Task: estimate the PBEsol result for Li2RhAlO4 [P-3m1].
Answer: average electron effective mass 0.89 m_e

Q: What does GLLB-SC give for CuNbO3 [R-3c]?
A: The average electron effective mass is 0.77 m_e.

Task: estimate the PBE result for akimotoite (MgSiO3) [R-3].
Answer: average electron effective mass 0.39 m_e

In experiments on unstrained C (diamond, Fd-3m), the electron mass is 0.386 m_e (single crystal, conductivity, time-resolved cyclotron resonance).
Task: estimate the PBEsol+D3 result for C [Fd-3m] (-1% biaxial strain in the (001) plane).
Answer: average electron effective mass 0.39 m_e

Q: What does SCAN give for K2SnAs2 [Ibam]?
A: The average electron effective mass is 0.18 m_e.

Task: estimate the PBE result for YNbO4 [Cmmm].
Answer: average electron effective mass 0.90 m_e

Q: What does LDA give for B-V2O5 (remark: doubtful)?
A: The average electron effective mass is 1.18 m_e.

Task: estimate the PBE result for HfNiSi [F-43m] (-1.5% biaxial strain in the (001) plane) (remark: doubtful).
Answer: average electron effective mass 0.67 m_e

When GaP (F-43m) is measured, the electron mass is 0.25 m_e (n-type, cyclotron mass, B along [100], pulsed-field cyclotron resonance).
Task: estimate the GLLB-SC result for 3C-GaP.
Answer: average electron effective mass 0.32 m_e

Task: estimate the PBE result for LiAgNb2O6 [R3] (under biaxial strain of +3.6% in the (0001) plane, other dimensions fixed).
Answer: average electron effective mass 1.69 m_e

Task: estimate the r2SCAN result for BaSr2Cl6 [P-6] (-3% biaxial strain in the (0001) plane).
Answer: average electron effective mass 0.58 m_e

Q: What does LDA give for In2GeSiO7 [Cm] (-2.25% equibiaxial strain in (001))?
A: The average electron effective mass is 0.30 m_e.

Task: estimate the optB88-vdW result for Cd4ZnTe5 [Imm2] (-1.5% equibiaxial strain in (001)).
Answer: average electron effective mass 0.05 m_e

Q: What does PBEsol give for K2LiVS4 [Fddd] (-1% equibiaxial strain in (001))?
A: The average electron effective mass is 1.58 m_e.

Q: What does PBEsol give for Sr2ZrTiO6 [P4/mmm] (remark: doubtful)?
A: The average electron effective mass is 0.65 m_e.

Q: What does r2SCAN give for cotunnite-type CaF2 (uniaxial strain ε = -1% along [010])?
A: The average electron effective mass is 0.76 m_e.